Computed values

Ca2ScAg3 in P4/mmm, In substituting for Ag (14-fold site), 1 in 12
functional: r2SCAN+D3(BJ)-ATM
density of states within about 0.4 eV of the Fermi energy: 0.680 states/eV per atom

Pd15AuIn8 in Cm
functional: N12
density of states within about 0.4 eV of the Fermi energy: 0.369 states/eV per atom

NbW3Se6Te2 in Pm
functional: optB88-vdW
density of states within about 0.4 eV of the Fermi energy: 0.312 states/eV per atom

anti-CdI2-type ditantalum carbide, Pb_{Ta} defect, substituted fraction x = 1/18
functional: DFT-HSE06
density of states within about 0.4 eV of the Fermi energy: 0.214 states/eV per atom

LaYIr2P2O2 in P4mm, Se_{P} defect (site 1 of 2), substituted fraction x = 1/8
functional: HSEsol
density of states within about 0.4 eV of the Fermi energy: 0.147 states/eV per atom

Nb4MoCN4 in P3m1, Nb_{Mo}⁰ defect, 40-atom host supercell
functional: DFT-r2SCAN
density of states within about 0.4 eV of the Fermi energy: 0.189 states/eV per atom

L12 Pt3Al, Pd_{Al} defect, Pd doping level: 25%
functional: optB88-vdW
density of states within about 0.4 eV of the Fermi energy: 0.868 states/eV per atom

WCu4 in Pm, Cu_{W}⁰ defect (14-fold site), 30-atom host supercell
functional: HSEsol
density of states within about 0.4 eV of the Fermi energy: 0.402 states/eV per atom